Simulation summary

## fluorine interstitial at the NiSi0.5Ge0.5(10-1)/Si0.5Ge0.5(111) interface, 1.88×10¹⁴ atoms/cm²
r2SCAN meta-GGA results
remark: another sort of site lies lower; a lone dopant may differ; an idealized interface; this method failed its lab check
energy difference, bulk interstitial in Si0.5Ge0.5 minus principal interface site: 1.46 eV
E(X_Si, interface) − E(X, main interface site): -0.53 eV
energy of an interstitial at the interface relative to the main interface site: 0.00 eV
energy difference, bulk interstitial in NiSi0.5Ge0.5 minus principal interface site: 2.56 eV
energy change on moving the impurity from the main interface site to the Ni site in the bulk of NiSi0.5Ge0.5: 1.81 eV

## hydrogen interstitial at the PtSi(001)/Si(001) interface, 0.84×10¹⁴ atoms/cm²
r2SCAN meta-GGA results
remark: another sort of site lies lower; an idealized interface; this method failed its lab check
E(interstitial in Si interior) − E(main interface site): 1.54 eV
energy of an interstitial at the interface relative to the main interface site: 0.00 eV
energy difference, bulk interstitial in PtSi minus principal interface site: 1.44 eV
energy change on moving the impurity from the main interface site to the Pt site in the bulk of PtSi: 0.71 eV
energy change on moving the impurity from the main interface site to the Si site in the bulk of PtSi: 0.67 eV

## Se occupying the Si site at the SiO2/Si(110) boundary, graded model, 1.59×10¹⁴ atoms/cm²
HSE06 hybrid DFT results
remark: another sort of site lies lower; energies inside the oxide are probably several eV too high; a lone dopant may differ; an idealized interface; this method failed its lab check
energy on the substitutional site in the interior of Si relative to the main interface site: 1.31 eV
energy on the substitutional site in the first atomic layer of Si relative to the main interface site: 0.00 eV
E(X_O, interface) − E(X, main interface site): -1.67 eV
energy change on moving the impurity from the main interface site to the Si site in the bulk of SiO2: 7.98 eV

## P in place of Si at the interface of Ti3SiC2(0001) on 4H-SiC(0001), 3.05×10¹⁴ per cm²
HSE06 hybrid DFT results
remark: an idealized interface; the same calculation in r2SCAN failed its lab check on Si and Ge
energy difference between the impurity substituting for Si in the 4H-SiC bulk region and the impurity at the main interface site (bulk minus interface): 1.51 eV
E_rel (X_Si, layer 3 of 4H-SiC) vs. main interface site: 0.83 eV
ΔE for Si-site substitution in atomic layer 1 of 4H-SiC, referenced to the main interface site: 0.00 eV
energy change on moving the impurity from the main interface site to the Si site in the bulk of Ti3SiC2: -1.15 eV

## hydrogen interstitial at the PtSi(110)/Si0.5Ge0.5(111) interface, 1.25×10¹⁴ atoms/cm²
r2SCAN meta-GGA results
remark: another sort of site lies lower; an idealized interface; this method failed its lab check
energy difference, bulk interstitial in Si0.5Ge0.5 minus principal interface site: 1.58 eV
energy of an interstitial at the interface relative to the main interface site: 0.00 eV
energy change on moving the impurity from the main interface site to the Pt site in the bulk of PtSi: 1.15 eV
energy difference, bulk interstitial in PtSi minus principal interface site: 1.50 eV
energy change on moving the impurity from the main interface site to the Si site in the bulk of PtSi: 0.98 eV

## Al substituting for Si at the ScSi(010)/Si(001) interface, 1.69×10¹⁴ atoms/cm²
r2SCAN meta-GGA results
remark: a nearly equal site gives another shift; a lone dopant may differ; an idealized interface; this method failed its lab check
energy on the substitutional site in the interior of Si relative to the main interface site: 1.08 eV
energy change on moving the dopant from the main interface site to the Si lattice site in the seventh atomic layer on the Si side: 0.80 eV
ΔE (substituting for Si in Si atomic layer 3, relative to the main interface site): 0.03 eV
relative energy (Si site in the 2nd Si atomic layer vs. main interface site): 0.00 eV
energy on the substitutional site in the first atomic layer of Si relative to the main interface site: 0.84 eV
energy relative to the main interface site (Si site, third atomic layer of ScSi): 0.91 eV

## As replacing Ge or Si at the interface between Si0.75Ge0.25 and the Si(110) substrate, 1.19×10¹⁴ atoms/cm²
r2SCAN meta-GGA results
remark: the alloy is an ordered stand-in
energy on the substitutional site in the interior of Si relative to the main interface site: 0.02 eV
energy on the substitutional site in the fifth atomic layer of Si relative to the main interface site: 0.02 eV
ΔE (substituting for Si in Si atomic layer 3, relative to the main interface site): 0.02 eV
relative energy (Si site in the 2nd Si atomic layer vs. main interface site): 0.00 eV
energy on the substitutional site in the first atomic layer of Si relative to the main interface site: 0.01 eV
energy on the Ge site in the first atomic layer of Si0.75Ge0.25 relative to the main interface site: 0.00 eV

## B in place of Si at the interface of ZrSi2(010) on Si(001), 1.69×10¹⁴ per cm²
r2SCAN meta-GGA results
remark: the contact is strongly strained; a lone dopant may differ; an idealized interface; this method failed its lab check
energy change on moving the impurity from the main interface site to the Si site in the bulk of ZrSi2: 0.68 eV